Calculated properties

compound, space group, theory, result
KCeCdCl6, P-31c, r2SCAN+U, shortest Cd–Cl bond length 2.65 Å; shortest Ce–Cl bond length 2.78 Å; shortest K–Cl bond length 3.16 Å
Ba5Bi5Sb2, C2/m, r2SCAN+rVV10, shortest Bi–Sb bond length 3.06 Å; smallest bismuth–bismuth separation d_min 3.28 Å; shortest Ba–Bi bond length 3.53 Å; shortest Ba–Sb bond length 3.57 Å
Ba3Pd7Al2, R-3m, r2SCAN, shortest Pd–Al bond length 2.51 Å; smallest palladium–palladium separation d_min 2.84 Å; shortest Ba–Al bond length 3.34 Å; shortest Ba–Pd bond length 3.36 Å
MnCrO3, P-1, r2SCAN+U, shortest Mn–O bond length 1.89 Å; shortest Cr–O bond length 1.95 Å
Ca3Mn4Ge4, I-43m, r2SCAN, shortest Mn–Ge bond length 2.44 Å; shortest Ca–Ge bond length 3.17 Å
YAsOSe2, P4/nmm, r2SCAN+rVV10, shortest Y–O bond length 2.23 Å; shortest As–Se bond length 2.36 Å
Mg3Ag2Al, P4/mmm, r2SCAN, shortest Mg–Ag bond length 2.83 Å; shortest Mg–Al bond length 2.93 Å
V3Zn2, I4/mmm, r2SCAN, smallest vanadium–vanadium separation d_min 2.56 Å; smallest zinc–zinc separation d_min 2.56 Å
LaCuCmO4, I4mm, r2SCAN, shortest Cu–O bond length 1.98 Å; nearest-neighbour distance d(Cm–O) 2.32 Å; shortest La–O bond length 2.37 Å
(N2H6)(C2O2N8), P-1, r2SCAN+rVV10, shortest H–N bond length 1.05 Å; shortest O–N bond length 1.30 Å; smallest nitrogen–nitrogen separation d_min 1.31 Å; shortest C–N bond length 1.33 Å
AlTaCl8, Cmcm, r2SCAN+rVV10, shortest Al–Cl bond length 2.09 Å; shortest Ta–Cl bond length 2.24 Å
Y3NiAl, Pnma, r2SCAN, shortest Ni–Al bond length 2.42 Å; shortest Y–Ni bond length 2.82 Å
La2MgS4, I-42d, r2SCAN, shortest Mg–S bond length 2.63 Å; shortest La–S bond length 2.81 Å
MnTiSe4, C2/m, r2SCAN+rVV10, shortest Mn–Se bond length 2.49 Å; shortest Ti–Se bond length 2.54 Å
Ni2Cu3, R-3m, r2SCAN, smallest copper–copper separation d_min 2.49 Å; smallest nickel–nickel separation d_min 2.49 Å
La7PCl12, R-3, r2SCAN+rVV10, shortest La–P bond length 2.77 Å; shortest La–Cl bond length 2.85 Å